{"formula": "Sr2IrPt3Ge4", "sg": "No. 21", "xc": "r²SCAN", "lattice constant a [Å]": 6.064, "lattice parameter b [Å]": 6.069, "length of lattice vector c [Å]": 10.46}
{"formula": "BaLaNiRuO6", "sg": "I-4", "case": "Ga substituting for Ru, 1 in 4", "xc": "r²SCAN", "lattice constant a [Å]": 5.541, "length of lattice vector c [Å]": 8.017, "mean distance between the dopant and its 6 nearest neighbours [Å]": 2.000, "atomic volume change ΔΩ/Ω0 [%]": -1.489}
{"formula": "Pt2ZnGa2", "sg": "No. 164", "xc": "r²SCAN", "lattice constant a [Å]": 4.224, "length of lattice vector c [Å]": 5.227}
{"formula": "Ti5Nb", "sg": "No. 38", "xc": "r²SCAN", "lattice constant a [Å]": 4.439, "lattice parameter b [Å]": 3.250, "length of lattice vector c [Å]": 14.48, "crystal density [g/cm3]": 5.281, "mean NN distance [Å]": 2.800, "minimum distance between any two atoms [Å]": 2.790}
{"formula": "MgLaAg2", "sg": "P63/mmc", "xc": "r²SCAN", "lattice constant a [Å]": 4.857, "length of lattice vector c [Å]": 9.407}
{"formula": "Co6Al5CdSi3", "sg": "No. 157", "case": "far pair", "xc": "r²SCAN", "lattice constant a [Å]": 6.714, "length of lattice vector c [Å]": 10.05, "shortest Cd–Cd distance [Å]": 5.024}
{"formula": "stannite Cu2ZnSiTe4", "case": "Mo_Si center, 1 in 5", "xc": "r²SCAN", "lattice constant a [Å]": 5.991, "length of lattice vector c [Å]": 11.91, "mean distance between the dopant and its 4 nearest neighbours [Å]": 2.637, "atomic volume change ΔΩ/Ω0 [%]": 0.584}
{"formula": "HfTa3Si2", "sg": "No. 42", "xc": "r²SCAN", "lattice constant a [Å]": 5.081, "lattice parameter b [Å]": 8.900, "length of lattice vector c [Å]": 8.776, "crystal density [g/cm3]": 13.01, "mean NN distance [Å]": 2.622, "average nearest-neighbor distance around Si (CN = 10) [Å]": 2.640}